First-principles data

Formula  Symmetry  System  Functional  Remark  Result  experimental value
W6Si3C2N  P2  -  HSE06  -  near-Fermi-level density of states (DOS, window half-width ≈ 0.4 eV) 0.337 states/eV per atom  -
Al5NiTaTi  P4/mmm  -  GGA-PBEsol  -  elastic tensor component C13 76.49 GPa; elastic tensor component C33 224.1 GPa; elastic tensor component C44 87.13 GPa; highest spin magnetic moment among all atomic sites 0.375 μ_B; Poisson's ratio (Hill) 0.257; v_L (polycrystal) 6.334 km s⁻¹  -
ScGeBiTe4  -  nanosheet, biaxially strained in plane by +1%  HSE06  -  average nearest-neighbor distance ⟨d_NN⟩ 2.962 Å; thickness d from the bottommost to the topmost atom 10.52 Å; smallest first-neighbour distance of tellurium 2.858 Å; longest Te bond length in the first coordination shell 3.260 Å  -
TlAgRb2F6  C2/m  -  GGA-PBEsol  doubtful  directionally averaged hole effective mass (harmonic mean) 1.649 m_e  -
HgFeCd2Te4  Pmm2  +1.5% strain applied along the [010] axis  GGA-PBEsol  -  calculated VBM–CBM gap 0.00 eV  -
AgK2Cl  Cmcm  -  GGA-PBEsol  -  minimum optical phonon frequency ω_min at the Γ point (imaginary modes negative) 31.86 1/cm  -
In6AlAs5Sb2  R3m  -  HSE06  -  calculated VBM–CBM gap 0.00 eV  -
pyrite-type SiO2  Pa-3  -  AM05  -  Poisson's ratio (Hill) 0.219; v_L (polycrystal) 11.85 km s⁻¹; v_t (polycrystal) 7.110 km s⁻¹; Debye temperature from elastic constants 1205 K  SiO2 (amorphous): Poisson's ratio 0.17, longitudinal speed of sound 5970 m/s (fused silica), transverse speed of sound 3700 m/s, Debye temperature 492 K (low-temperature limit)
double perovskite NbCrSr2O6  -  magnetic moments reversed on every other (001) plane  r2SCAN+SOC  -  highest spin magnetic moment among all atomic sites 2.719 μ_B; maximum magnitude of the site-projected orbital moment 0.026 μ_B; total energy with respect to the ferromagnetically initialized calculation -37.09 meV per Cr atom  -
ordered Cs0.5Rb0.5F2  P4/mmm  -  GGA-PBEsol  -  mean atomic volume 19.5 Å^3/atom  -
Co3RuAg6Cu6  Pm  -0.5% uniaxial strain along [100]  r²SCAN  -  near-Fermi-level density of states (DOS, window half-width ≈ 0.4 eV) 0.480 states/eV per atom; DOS spin polarization near E_F -30.06 %; highest spin magnetic moment among all atomic sites 2.051 μ_B  -
Ta3Pb  I-42m  -  r²SCAN  -  near-Fermi-level density of states (DOS, window half-width ≈ 0.4 eV) 0.527 states/eV per atom; G_Hill 47.10 GPa; Hill Young's modulus E_H 127.9 GPa; Poisson's ratio (Hill) 0.358; v_L (polycrystal) 3.701 km s⁻¹; v_t (polycrystal) 1.741 km s⁻¹  -
ZnHgSSe  R3m  +3% (0001) biaxial strain, out-of-plane dimension fixed  PBE0  -  calculated direct band gap 1.373 eV  -
As8Te3  R-3m  -  optB88-vdW  -  near-Fermi-level density of states (DOS, window half-width ≈ 0.4 eV) 0.176 states/eV per atom  -
Ni4Ir5  I4/mmm  same cell size and shape as Co5Ni4  r²SCAN  -  average nearest-neighbor distance ⟨d_NN⟩ 2.403 Å; average distance from the Ir site to its 12 nearest neighbors 2.479 Å  -
Pb4CdS5  I4/mmm  -2% strain applied along the [100] axis  r²SCAN  -  effective mass of electrons 0.26 m_e  -
COSe  R3m  same cell size and shape as COS  DD-RSH-CAM  -  calculated direct band gap 6.798 eV  -
ordered Cd0.25Zn0.75O  R-3m  -  AK13  -  median optical excitation energy 7.954 eV  -
RbK2Cu3As2  R-3m  -  HSE06  -  calculated direct band gap 2.028 eV; G_Hill 12.44 GPa; Hill Young's modulus E_H 31.90 GPa; elastic tensor component C11 40.41 GPa; elastic tensor component C12 11.60 GPa; elastic tensor component C13 17.89 GPa  -
AlLa3Mg2O8  Amm2  -  r²SCAN  -  effective mass of electrons 0.69 m_e  -
ZrTeF2  Pmmn  -  r²SCAN  -  E_f -2.72 eV atom⁻¹  -
IrCo3Mo4  Pmm2  -  PET-OMat-S (machine-learned potential)  -  mean atomic volume 13.5 Å^3/atom  -
Ag7Ni2Sn3  P3m1  -  PET-OMat-S (machine-learned potential)  without LO-TO splitting  highest phonon wavenumber at q = 0 (without LO–TO splitting) 225 1/cm  -
Al3Ga3Sb2PAs3  Cm  -3% strain applied along the [100] axis  HSE06  -  calculated VBM–CBM gap 1.19 eV  -